Relaxed structures from a DFT study of these cases:
- H2 adsorbed on a disordered RuO2 layer on Ru(0001), with 3.8 OH per nm² (a model of ruthenium's native oxide), carrying the product of O-H* + MoO2Br2 → O-MoO2Br* + HBr
- the reaction MoO2Br* + H2 → MoHOBr(OH)* on a disordered RuO2 layer on Ru(0001), with 3.8 OH per nm² (a model of ruthenium's native oxide), carrying the product of O-H* + MoO2Br2 → O-MoO2Br* + HBr
- the reaction MoO2Br* + H2 → MoHO2* + HBr on a disordered RuO2 layer on Ru(0001), with 3.8 OH per nm² (a model of ruthenium's native oxide), carrying the product of O-H* + MoO2Br2 → O-MoO2Br* + HBr

They can include metastable forms and reference structures, such as a clean host or a free molecule. Learned potentials proposed many of the starting structures, and made any amorphous part.

A slab (BrH7MoO37Ru91, net moment 4.9 μB), relaxed in r2SCAN+rVV10 with the first 25 atoms held:
137
Lattice="13.485 0 0 -6.7425 11.6784 0 0 0 27.5" pbc="T T F"
Ru 1.348 0.779 6
Ru 4.045 0.779 6
Ru 6.742 0.779 6
Ru 9.439 0.779 6
Ru 12.136 0.779 6
Ru 0 3.114 6
Ru 2.697 3.114 6
Ru 5.394 3.114 6
Ru 8.091 3.114 6
Ru 10.788 3.114 6
Ru -1.349 5.45 6
Ru 1.348 5.45 6
Ru 4.045 5.45 6
Ru 6.742 5.45 6
Ru 9.439 5.45 6
Ru -2.697 7.786 6
Ru 0 7.786 6
Ru 2.697 7.786 6
Ru 5.394 7.786 6
Ru 8.091 7.786 6
Ru -4.046 10.121 6
Ru -1.349 10.121 6
Ru 1.348 10.121 6
Ru 4.045 10.121 6
Ru 6.742 10.121 6
Ru 5.387 1.563 8.034
Ru 1.339 3.899 8.025
Ru 4.043 3.89 8.048
Ru 9.439 3.886 8.001
Ru -2.681 6.227 8.024
Ru -0.021 6.242 8.035
Ru -4.045 8.547 8.045
Ru 1.353 8.564 8.034
Ru 6.741 8.558 8.02
Ru -5.376 10.912 8.04
Ru -2.702 10.893 8.042
Ru 0.002 1.541 8.069
Ru 8.101 1.548 8.052
Ru 10.788 1.544 8.068
Ru 2.673 1.576 8.075
Ru -1.361 3.894 8.058
Ru 6.738 3.885 8.063
Ru 2.73 6.228 8.056
Ru 5.406 6.21 8.074
Ru 8.076 6.241 8.051
Ru -1.349 8.572 8.053
Ru 4.074 8.586 8.066
Ru -0.003 10.887 8.051
Ru 2.711 10.886 8.097
Ru 5.394 10.915 8.075
Ru 9.44 5.415 10.035
Ru 1.333 5.528 10.031
Ru 6.691 0.749 10.103
Ru 4.033 0.871 10.106
Ru 5.439 3.06 10.135
Ru 8.075 3.069 10.081
Ru 10.73 3.085 10.057
Ru -0.038 3.191 10.071
Ru 6.772 5.37 10.134
Ru -2.697 7.737 10.094
Ru -0.019 7.795 10.108
Ru 2.77 7.793 10.093
Ru 8.157 7.779 10.137
Ru 1.25 10.025 10.137
Ru -3.996 10.071 10.108
Ru 6.82 10.25 10.069
Ru 1.326 0.819 10.19
Ru 9.45 0.849 10.189
Ru 12.174 0.81 10.194
Ru 2.594 3.164 10.164
Ru -1.309 5.441 10.169
Ru 4.108 5.434 10.175
Ru 5.416 7.685 10.16
Ru -1.301 10.126 10.159
Ru 4.249 10.05 10.28
O 2.601 10.771 11.38
O -0.63 4.281 11.784
O -2.751 9.876 11.825
O 6.596 0.487 12.014
O 3.982 1.285 11.989
O 9.076 2.181 11.955
O 9.503 5.093 11.954
O 1.147 6.113 11.992
O 2.101 3.462 12.065
O 5.664 7.38 12.079
O 2.956 7.985 12.062
O 1.282 0.982 12.235
O 11.899 1.138 12.222
O 6.873 4.873 12.199
O 8.401 7.642 12.155
Ru 6.786 8.931 12.246
O 5.045 9.958 12.227
Ru 7.004 2.346 12.357
Ru 3.962 3.241 12.377
O 4.077 5.286 12.402
Ru 6.491 11.362 12.388
Ru -3.933 11.496 12.38
Ru -3.045 8.037 12.643
Ru -2.174 5.52 12.725
Ru -0.316 7.516 12.677
Ru 1.663 9.394 12.662
Ru -0.838 10.408 12.812
O -5.438 10.25 12.911
Ru 0.814 4.576 13.159
Ru 2.62 6.483 13.243
O 5.528 2.812 13.318
Ru 8.218 5.843 13.255
Ru 5.733 5.981 13.442
O 11.028 3.751 13.456
O -1.483 8.69 13.614
Ru 9.37 2.769 13.809
O -0.566 5.876 13.804
O -3.437 6.53 13.826
O 1.263 7.86 13.815
O 0.738 10.548 13.818
Ru 12.073 2.109 13.858
O -2.517 11.205 13.877
H 7.842 0.674 14.114
O 0.119 3.032 14.055
O 7.747 1.649 14.163
H 4.41 0.397 14.269
O 3.35 2.53 14.344
O 8.384 4.221 14.281
O 12.91 0.306 14.392
O 7.112 6.892 14.417
O 4.25 7.034 14.379
O 2.231 5 14.611
O 10.568 1.889 14.945
H 5.519 11.45 14.867
O 5.506 4.715 14.975
H 4.178 6.727 15.294
Mo 4.559 3.255 15.432
H 1.801 5.327 15.416
O 5.528 2.028 16.058
H 0.375 6.554 16.28
H 0.721 6.321 16.898
Br 3.349 3.956 17.431

A slab (BrH7MoO37Ru91, net moment 4.8 μB), relaxed in r2SCAN+rVV10 with the first 25 atoms held:
137
Lattice="13.485 0 0 -6.7425 11.6784 0 0 0 27.5" pbc="T T F"
Ru 1.348 0.779 6
Ru 4.045 0.779 6
Ru 6.742 0.779 6
Ru 9.439 0.779 6
Ru 12.136 0.779 6
Ru 0 3.114 6
Ru 2.697 3.114 6
Ru 5.394 3.114 6
Ru 8.091 3.114 6
Ru 10.788 3.114 6
Ru -1.349 5.45 6
Ru 1.348 5.45 6
Ru 4.045 5.45 6
Ru 6.742 5.45 6
Ru 9.439 5.45 6
Ru -2.697 7.786 6
Ru 0 7.786 6
Ru 2.697 7.786 6
Ru 5.394 7.786 6
Ru 8.091 7.786 6
Ru -4.046 10.121 6
Ru -1.349 10.121 6
Ru 1.348 10.121 6
Ru 4.045 10.121 6
Ru 6.742 10.121 6
Ru 10.8 1.541 8.044
Ru 5.384 1.569 8.034
Ru -1.349 3.906 8.037
Ru 1.34 3.901 8.026
Ru 4.043 3.894 8.044
Ru 9.431 3.883 8.008
Ru -2.685 6.223 8.033
Ru -0.026 6.243 8.044
Ru -1.356 8.563 8.044
Ru 1.349 8.565 8.036
Ru 6.743 8.558 8.024
Ru -5.376 10.916 8.037
Ru -2.708 10.902 8.04
Ru -0.001 10.884 8.037
Ru 0.009 1.538 8.076
Ru 2.674 1.57 8.077
Ru 8.09 1.563 8.068
Ru 6.751 3.884 8.059
Ru 2.727 6.228 8.058
Ru 5.398 6.218 8.077
Ru 8.081 6.242 8.054
Ru -4.044 8.551 8.051
Ru 4.074 8.592 8.07
Ru 2.708 10.87 8.081
Ru 5.39 10.922 8.069
Ru 10.724 3.064 10.04
Ru 1.326 5.529 10.037
Ru 6.667 0.731 10.102
Ru 9.469 0.82 10.15
Ru 4.036 0.886 10.138
Ru 5.471 3.058 10.125
Ru -0.049 3.192 10.063
Ru 2.577 3.162 10.148
Ru 6.767 5.411 10.124
Ru 9.424 5.416 10.055
Ru -2.705 7.734 10.099
Ru -0.036 7.801 10.109
Ru 2.757 7.798 10.09
Ru 8.145 7.792 10.142
Ru 1.251 10.029 10.13
Ru -3.971 10.075 10.119
Ru -1.305 10.113 10.11
Ru 6.812 10.242 10.054
Ru 1.335 0.823 10.224
Ru 12.187 0.844 10.208
Ru 8.096 3.055 10.198
Ru -1.32 5.439 10.206
Ru 4.097 5.444 10.185
Ru 5.414 7.712 10.163
Ru 4.235 10.086 10.288
O 2.567 10.769 11.403
O 9.542 2.359 11.608
O -0.702 4.248 11.785
O -2.836 9.827 11.876
O 6.571 0.283 11.997
O 4.04 1.361 12.025
O 9.405 5.098 11.98
O 1.109 6.085 12.001
O 2.109 3.495 12.055
O 6.768 5.189 12.127
O 5.583 7.53 12.11
O 2.909 8.026 12.062
O 12.018 1.246 12.18
O 8.368 7.673 12.19
O 5.07 10.072 12.221
O 1.343 1.06 12.253
Ru 6.874 2.118 12.3
Ru 3.997 3.354 12.329
Ru 6.794 9.012 12.256
O 4.043 5.386 12.379
Ru -3.892 11.549 12.385
Ru 6.527 11.462 12.362
Ru -0.38 7.46 12.693
Ru -3.087 7.98 12.657
Ru 1.593 9.388 12.668
Ru -2.24 5.449 12.752
Ru -0.906 10.289 12.816
O -5.418 10.329 12.909
Ru 0.775 4.514 13.15
O 5.655 3.099 13.177
Ru 2.583 6.528 13.243
Ru 8.128 5.908 13.281
Ru 9.098 2.783 13.534
Ru 5.644 6.149 13.452
O 10.853 3.708 13.568
O -1.549 8.605 13.672
O -0.612 5.8 13.82
O 1.203 7.847 13.822
O 0.087 3.042 13.946
O -3.486 6.487 13.854
O 0.653 10.479 13.859
O -2.512 11.22 13.894
Ru 11.975 2.074 14.037
H 4.475 0.414 14.245
H 7.792 0.692 14.216
O 7.549 1.64 14.178
O 10.182 1.433 14.26
O 3.443 2.635 14.317
O 8.221 4.251 14.252
O 12.813 0.221 14.378
O 4.157 7.169 14.414
O 7.075 6.954 14.479
O 2.189 5.014 14.605
H 5.365 11.306 14.674
O 5.302 4.866 15.005
H 4.084 6.825 15.316
H 1.734 5.337 15.397
H 11.742 2.894 15.595
Mo 4.362 3.474 15.576
H 12.099 2.178 15.792
O 5.408 2.341 16.251
Br 3.015 4.12 17.511

A slab (BrH7MoO37Ru91, net moment 4.9 μB), relaxed in r2SCAN+rVV10 with the first 25 atoms held:
137
Lattice="13.485 0 0 -6.7425 11.6784 0 0 0 27.5" pbc="T T F"
Ru 1.348 0.779 6
Ru 4.045 0.779 6
Ru 6.742 0.779 6
Ru 9.439 0.779 6
Ru 12.136 0.779 6
Ru 0 3.114 6
Ru 2.697 3.114 6
Ru 5.394 3.114 6
Ru 8.091 3.114 6
Ru 10.788 3.114 6
Ru -1.349 5.45 6
Ru 1.348 5.45 6
Ru 4.045 5.45 6
Ru 6.742 5.45 6
Ru 9.439 5.45 6
Ru -2.697 7.786 6
Ru 0 7.786 6
Ru 2.697 7.786 6
Ru 5.394 7.786 6
Ru 8.091 7.786 6
Ru -4.046 10.121 6
Ru -1.349 10.121 6
Ru 1.348 10.121 6
Ru 4.045 10.121 6
Ru 6.742 10.121 6
Ru 5.387 1.563 8.035
Ru 1.339 3.898 8.025
Ru 4.043 3.89 8.048
Ru 9.438 3.886 8.001
Ru -2.681 6.227 8.024
Ru -0.021 6.242 8.035
Ru -4.045 8.547 8.045
Ru 1.353 8.563 8.034
Ru 6.741 8.558 8.02
Ru -5.376 10.912 8.039
Ru -2.703 10.893 8.042
Ru 0.002 1.541 8.069
Ru 8.102 1.548 8.053
Ru 10.787 1.544 8.068
Ru 2.672 1.576 8.075
Ru -1.362 3.894 8.058
Ru 6.738 3.885 8.063
Ru 2.73 6.228 8.057
Ru 5.406 6.211 8.074
Ru 8.076 6.241 8.051
Ru -1.35 8.571 8.052
Ru 4.074 8.586 8.067
Ru -0.002 10.887 8.051
Ru 2.711 10.886 8.096
Ru 5.394 10.915 8.075
Ru 9.44 5.414 10.035
Ru 1.333 5.527 10.031
Ru 6.691 0.749 10.103
Ru 4.033 0.87 10.106
Ru 5.439 3.06 10.136
Ru 8.075 3.07 10.081
Ru 10.729 3.084 10.057
Ru -0.038 3.191 10.071
Ru 6.772 5.371 10.133
Ru -2.697 7.737 10.094
Ru -0.019 7.794 10.108
Ru 2.77 7.792 10.094
Ru 8.157 7.779 10.137
Ru 1.25 10.025 10.136
Ru -3.995 10.071 10.109
Ru 6.82 10.249 10.068
Ru 1.326 0.818 10.19
Ru 9.451 0.848 10.189
Ru 12.174 0.809 10.194
Ru 2.594 3.164 10.164
Ru -1.31 5.441 10.17
Ru 4.108 5.433 10.175
Ru 5.416 7.685 10.161
Ru -1.301 10.125 10.157
Ru 4.249 10.05 10.28
O 2.601 10.77 11.38
O -0.631 4.28 11.784
O -2.753 9.874 11.827
O 6.593 0.48 12.014
O 3.983 1.285 11.989
O 9.08 2.178 11.957
O 9.502 5.091 11.954
O 1.146 6.112 11.991
O 2.101 3.462 12.065
O 5.663 7.382 12.081
O 2.955 7.984 12.063
O 1.283 0.982 12.236
O 11.9 1.138 12.222
O 6.871 4.88 12.196
O 8.4 7.641 12.156
Ru 6.786 8.932 12.246
O 5.045 9.959 12.227
Ru 7.007 2.335 12.357
Ru 3.963 3.241 12.376
O 4.076 5.286 12.403
Ru 6.491 11.362 12.388
Ru -3.932 11.496 12.381
Ru -3.047 8.035 12.643
Ru -2.175 5.518 12.725
Ru -0.319 7.513 12.678
Ru 1.661 9.392 12.661
Ru -0.84 10.404 12.812
O -5.438 10.25 12.911
Ru 0.813 4.575 13.159
Ru 2.618 6.481 13.243
O 5.533 2.813 13.313
Ru 8.216 5.843 13.255
Ru 5.731 5.983 13.442
O 11.028 3.75 13.458
O -1.485 8.687 13.615
Ru 9.37 2.767 13.809
O -0.566 5.874 13.805
O -3.438 6.527 13.827
O 1.261 7.859 13.815
O 0.737 10.546 13.818
Ru 12.072 2.108 13.859
O -2.517 11.204 13.878
H 7.844 0.668 14.117
O 0.119 3.03 14.054
O 7.749 1.643 14.163
H 4.411 0.396 14.269
O 3.354 2.528 14.341
O 8.38 4.218 14.277
O 12.909 0.304 14.391
O 7.112 6.891 14.418
O 4.247 7.033 14.381
O 2.231 4.997 14.61
O 10.568 1.888 14.947
H 5.517 11.447 14.865
O 5.506 4.714 14.975
H 4.175 6.726 15.296
Mo 4.562 3.253 15.431
H 1.806 5.329 15.416
O 5.534 2.028 16.055
H 0.791 6.941 16.294
H 1.033 6.595 16.909
Br 3.35 3.947 17.43

A slab (H6MoO37Ru91, net moment 4.8 μB), relaxed in r2SCAN+rVV10 with the first 25 atoms held:
135
Lattice="13.485 0 0 -6.7425 11.6784 0 0 0 27.5" pbc="T T F"
Ru 1.348 0.779 6
Ru 4.045 0.779 6
Ru 6.742 0.779 6
Ru 9.439 0.779 6
Ru 12.136 0.779 6
Ru 0 3.114 6
Ru 2.697 3.114 6
Ru 5.394 3.114 6
Ru 8.091 3.114 6
Ru 10.788 3.114 6
Ru -1.349 5.45 6
Ru 1.348 5.45 6
Ru 4.045 5.45 6
Ru 6.742 5.45 6
Ru 9.439 5.45 6
Ru -2.697 7.786 6
Ru 0 7.786 6
Ru 2.697 7.786 6
Ru 5.394 7.786 6
Ru 8.091 7.786 6
Ru -4.046 10.121 6
Ru -1.349 10.121 6
Ru 1.348 10.121 6
Ru 4.045 10.121 6
Ru 6.742 10.121 6
Ru 5.387 1.562 8.032
Ru 1.339 3.899 8.026
Ru 4.042 3.891 8.047
Ru 9.44 3.886 8
Ru -2.681 6.226 8.025
Ru -0.02 6.241 8.036
Ru -4.045 8.547 8.045
Ru 1.352 8.564 8.033
Ru 6.741 8.558 8.019
Ru -5.376 10.912 8.04
Ru -2.702 10.892 8.041
Ru 0.002 1.541 8.068
Ru 8.102 1.547 8.052
Ru 10.787 1.544 8.069
Ru 2.672 1.577 8.075
Ru -1.361 3.894 8.06
Ru 6.739 3.887 8.062
Ru 2.729 6.227 8.056
Ru 5.407 6.209 8.074
Ru 8.076 6.24 8.053
Ru -1.349 8.571 8.053
Ru 4.074 8.587 8.064
Ru -0.003 10.886 8.052
Ru 2.711 10.886 8.096
Ru 5.394 10.915 8.075
Ru 9.44 5.415 10.038
Ru 1.333 5.527 10.034
Ru 6.693 0.75 10.102
Ru 4.034 0.871 10.103
Ru 5.439 3.062 10.128
Ru 8.075 3.068 10.082
Ru 10.73 3.085 10.058
Ru -0.037 3.19 10.072
Ru 6.771 5.368 10.138
Ru -2.696 7.737 10.093
Ru -0.018 7.793 10.111
Ru 2.768 7.792 10.088
Ru 8.158 7.779 10.138
Ru 1.249 10.024 10.137
Ru -3.997 10.071 10.109
Ru 6.82 10.25 10.068
Ru 1.325 0.82 10.19
Ru 9.449 0.85 10.19
Ru 12.173 0.809 10.193
Ru 2.596 3.165 10.166
Ru -1.309 5.44 10.173
Ru 4.107 5.434 10.175
Ru 5.417 7.686 10.154
Ru -1.301 10.126 10.161
Ru 4.249 10.048 10.279
O 2.601 10.772 11.378
O -0.618 4.279 11.791
O -2.748 9.88 11.824
O 6.606 0.501 12.014
O 3.984 1.283 11.984
O 9.063 2.186 11.953
O 9.498 5.101 11.958
O 1.152 6.109 12.001
O 2.101 3.463 12.065
O 5.679 7.374 12.067
O 2.947 7.985 12.054
O 1.278 0.983 12.234
O 11.894 1.135 12.221
O 6.871 4.86 12.211
O 8.404 7.644 12.156
Ru 6.789 8.931 12.245
O 5.045 9.953 12.226
Ru 6.987 2.374 12.348
Ru 3.966 3.238 12.379
O 4.074 5.289 12.403
Ru 6.488 11.361 12.388
Ru -3.936 11.497 12.376
Ru -3.041 8.04 12.641
Ru -2.174 5.52 12.728
Ru -0.314 7.512 12.68
Ru 1.659 9.4 12.664
Ru -0.839 10.423 12.811
O -5.439 10.253 12.911
Ru 0.815 4.571 13.166
Ru 2.624 6.495 13.244
O 5.523 2.811 13.313
Ru 8.212 5.846 13.261
O 11.02 3.741 13.437
Ru 5.72 5.99 13.446
O -1.479 8.699 13.607
Ru 9.355 2.777 13.807
O -0.564 5.873 13.809
O -3.436 6.533 13.826
O 1.263 7.868 13.818
O 0.734 10.557 13.818
Ru 12.068 2.106 13.855
O -2.521 11.219 13.876
H 7.822 0.702 14.113
O 0.112 3.033 14.063
H 4.392 0.422 14.25
O 7.72 1.675 14.175
O 3.299 2.526 14.318
O 8.389 4.235 14.299
O 12.902 0.303 14.393
O 7.103 6.898 14.419
O 4.257 7.089 14.356
O 2.251 5.01 14.646
O 10.558 1.896 14.937
H 5.505 11.445 14.858
O 5.386 4.774 15.002
H 4.197 6.806 15.279
H 1.798 5.357 15.428
Mo 4.331 3.4 15.481
O 5.209 2.273 16.369
H 3.379 3.979 16.783
